Crystal & System & Method & Remark & Quadrupole coupling C_Q of ¹⁷O [MHz] & Field-gradient asymmetry η \\
\hline
amorphous InGaZnO4 (cooled at 270 K/ps) & O atom (bonded to 2 In and 2 Zn; 3.79 Å from the defect) at interstitial H (charge -1; as a hydroxyl; nearest metals Zn at 2.4 Å, Ga at 2.4 Å, Ga at 2.8 Å, Ga at 3.4 Å and Ga at 3.6 Å) & DFT-r2SCAN & such values missed their lab check; a learned potential made the glass; metals trap two of the electrons, and in HSE06 such forms are almost never as stable as charge +1; includes a lasting rearrangement of the glass & -2.56 & 0.21 \\